Simulation summary

Task: estimate the B3LYP-D4/C-PCM result for the aqueous cleavage of the Si-H bond of Si(SiH3)(SnH3)(OH)-H (a cluster model of SiGeSn) by OH⁻ (3 further explicit waters, etchant at 1 mol/L, associative path) (remark: this method missed its lab check).
Answer: ΔG(lower → upper point) at T = 25 °C using the barrier-determining pair from ωB97M-V 72.7 kJ mol⁻¹

Task: estimate the optB88-vdW//rev-vdW-DF2 result for a layer of surface-bound NH₂ on a (110) slab of tetragonal MoSi₂ terminated by both Mo and Si atoms (cell cross-section 1.25 nm^2) (remark: not checked against measurements; the surface itself rearranges).
Answer: adlayer formation energy per adsorbate at 11.2/nm², with gaseous NH₃ and H₂ as reference states -0.40 eV, adlayer formation energy per adsorbate at 12.8/nm², with gaseous NH₃ and H₂ as reference states -0.31 eV and adlayer formation energy per adsorbate at 14.4/nm², with gaseous NH₃ and H₂ as reference states -0.08 eV